CN-covered Ir(100) (periodic surface cell of 1.19 square nanometres) was studied in optB88-vdW//rev-vdW-DF2, where its adlayer formation energy per adsorbate at 0.8 nm⁻², from CH<sub>4</sub>(g), NH<sub>3</sub>(g) and H<sub>2</sub>(g) equals 1.59 eV, its adlayer formation energy per adsorbate at 3.4 nm⁻², from CH<sub>4</sub>(g), NH<sub>3</sub>(g) and H<sub>2</sub>(g) equals 1.63 eV, its adlayer formation energy per adsorbate at 5.0 nm⁻², from CH<sub>4</sub>(g), NH<sub>3</sub>(g) and H<sub>2</sub>(g) equals 1.78 eV, its adlayer formation energy per adsorbate at 6.7 nm⁻², from CH<sub>4</sub>(g), NH<sub>3</sub>(g) and H<sub>2</sub>(g) equals 1.95 eV, its adlayer formation energy per adsorbate at 7.6 nm⁻², from CH<sub>4</sub>(g), NH<sub>3</sub>(g) and H<sub>2</sub>(g) equals 2.09 eV and its adlayer formation energy per adsorbate at 8.4 nm⁻², from CH<sub>4</sub>(g), NH<sub>3</sub>(g) and H<sub>2</sub>(g) equals 2.21 eV.